Simulation summary

## monoclinic HfO2 (P21/c), B on Hf's site, charge -1, B relaxed off the site, like an interstitial beside a vacancy
HSE06 results
distance from B to O (the 6th to 7th nearest O among the neighbors of B and of its starting site): 3.29 Å
stretching force constant between B and O (the 6th to 7th nearest O among the neighbors of B and of its starting site): -0.7 eV/Å²

## Si(001)-(2×1):Cl surface with SB steps of the rebonded type, bare only at the reaction site, reaction Br* + H* → HBr(g) (recombinative desorption) at two neighbouring rebonded atoms at a step's foot (Si-Br and Si-H), surface supercell of 4.73 nm²
r2SCAN+rVV10 results
remark: the saddle may be that of another motion
zero-point correction to the activation barrier: -0.06 eV

## amorphous InGaZnO4, In atom (bonded to 6 O; 3.21 Å from the defect) at interstitial H (charge -1; as a hydroxyl; nearest metals Ga at 2.2 Å, Zn at 2.4 Å, Ga at 2.4 Å, In at 2.9 Å and Ga at 3.0 Å)
LAK on r2SCAN geometries results
remark: such values missed their lab check, which had only other elements; a learned potential made the glass; metals trap two of the electrons, and in HSE06 such forms are almost never as stable as charge +1; includes a lasting rearrangement of the glass
quadrupole coupling C_Q of ¹¹⁵In: 168 MHz

## free-standing pristine h-BN monolayer with one Bi adatom
HSE06+rVV10 on r2SCAN+rVV10 geometries results
remark: not checked against measurements; assumes that the spin changes freely
barrier to pass through the sheet from where it lands: 11.28 eV

## amorphous In-Ga-Zn oxide (In:Ga:Zn = 2:1:1), O atom (bonded to 3 In and 1 Zn; 2.73 Å from the defect) at interstitial H (charge -1; as H on metal; nearest metals In at 1.7 Å, Zn at 2.3 Å, Ga at 3.0 Å, In at 3.4 Å and In at 3.4 Å)
r²SCAN results
remark: not checked against measurements; a learned potential made the glass; usually not the lowest form at this charge; without the cell's charged background, about 0.2 eV higher per unit of positive charge; with the core hole its sign may differ
initial-state O 1s binding-energy shift (relative to its element's mean in the defect-free film): -0.24 eV
initial-state O 1s binding-energy shift (relative to the same atom without the defect): -0.12 eV

## the reaction Al(CH3CH(CH2)CH3)I* → AlI* + CH3CH(CH2)CH3* on Al/Sc-terminated Al3Sc(111)
r2SCAN+rVV10//rev-vdW-DF2 results
remark: the same calculation in rev-vdW-DF2 missed its lab check
activation barrier from the adsorbed reactant: 1.28 eV

## α-quartz silica, nearest-neighbor C_O–C_O pair, charge -1, spin 1/2, about C1 symmetry, nucleus: C with 1 C at 1.48 Å and 2 Si at 1.80 to 1.82 Å, part of the defect, 1.48 Å from the atom with the most spin
r2SCAN on HSE06 geometries results
remark: in a test radical the isotropic part was over 25% off the all-electron value
isotropic ¹³C hyperfine coupling a: 45.2 MHz
axial ¹³C hyperfine coupling b (A∥ = a + 2b): 34.0 MHz

## zinc-blende gallium phosphide (F-43m), Cl_i defect, at the global minimum of its migration energy profile
HSE06 results
remark: a rival form or path lies close; not checked against measurements
relaxation volume (charge +1, Fermi level at the valence band top): 24.1 Å³
relaxation volume (charge +1, Fermi level at the conduction band bottom): 20.9 Å³

## Pt (Fm-3m), free-standing 0.44 nm diameter [100] nanowire, 4 atoms per repeat, 300 K, current along the wire
PBEsol results
remark: not checked against measurements
ballistic conductance (Fermi level shifted by -0.2 eV): 2.45 G₀
ballistic conductance (Fermi level shifted by -0.1 eV): 3.36 G₀
ballistic conductance (Fermi level shifted by +0.1 eV): 4.00 G₀
ballistic conductance (Fermi level shifted by +0.2 eV): 4.00 G₀

## step-and-terrace 4H-SiC(000-1) surface, H-covered, with a step height of one bilayer, reaction Al(CH3)3(g) + H* → Al(CH3)2* + CH4(g) (exchange with a surface group; the two bonds swap partners) at a surface Si atom at a step's edge, surface supercell of 2.62 nm²
RPBE//r2SCAN+rVV10 results
remark: not checked against measurements
activation barrier (from the adsorbed state): 1.87 eV
transition-state energy (relative to the separated reactants): 2.00 eV
reverse barrier (from the adsorbed products): 1.61 eV
overall barrier (largest rise from any state to a later one, desorption included): 2.00 eV

## SiCl(ads) on Mo(110), A = 1.12 nm²
optB88-vdW//rev-vdW-DF2 results
remark: the surface itself rearranges; at best metastable in rev-vdW-DF2; a forced packing, past saturation
mean formation energy per adsorbate (14.3 per nm², against SiH4(g), HCl(g) and H2(g)): -0.67 eV

## sapphire (aluminum oxide), Ga_Al defect, with 1 × 10²⁰ cm⁻³ of charge-neutral defects
HSE06 (partly with r2SCAN force constants) + T-matrix and Boltzmann transport results
remark: the same calculation in r2SCAN missed its lab check
mean phonon-defect scattering rate (2 THz): 0.24 ns⁻¹
mean phonon-defect scattering rate (3 THz): 1.7 ns⁻¹
mean phonon-defect scattering rate (4 THz): 9.8 ns⁻¹
mean phonon-defect scattering rate (6 THz): 180 ns⁻¹
mean phonon-defect scattering rate (8 THz): 83 ns⁻¹
mean phonon-defect scattering rate (12 THz): 49 ns⁻¹

## NiCp2 adsorbed on β-Si3N4(0001) with 6.0 NH2 and 6.0 NH per nm², adsorbed as the whole molecule, 0.67 per square nanometre
HSE06-D3//r2SCAN+rVV10 results
remark: not checked against measurements
adsorption energy (negative if bound): -0.56 eV

## BH3⁺ + NH3 + 2e⁻ channel in electron ionization of gas-phase BH3(NH3)
CCSD(T)//ωB97X-D3(BJ) results
remark: not checked against measurements
thermochemical threshold energy at 0 K: 13.11 eV

## gas-phase reaction ZrF(OH)⁻ → ZrF + OH⁻
ωB97M-V//ωB97X-D3(BJ) results
remark: not checked against measurements; a ground state's spin is unsure
dissociation energy at 0 K: 4.57 eV

## gas-phase dissociation Zr(tBu)Cl3⁻ → ZrCl3 + tBu⁻
ωB97M-V//ωB97X-D3(BJ) results
remark: not checked against measurements
dissociation energy at 0 K: 3.98 eV